## IrAsP (space group P2$_{1}$/c)
r²SCAN results
energy of formation: -0.6 eV per atom

## Ni$_{4}$BeB (space group P4/nbm)
r²SCAN results
energy of formation: -0.3 eV per atom

## K2LaNbO4(O2) (space group P-421m)
r²SCAN results
energy of formation: -2.6 eV per atom

## KCoO$_{2}$ (space group I$\bar{4}$2d)
r2SCAN+rVV10 results
energy of formation: -1.5 eV per atom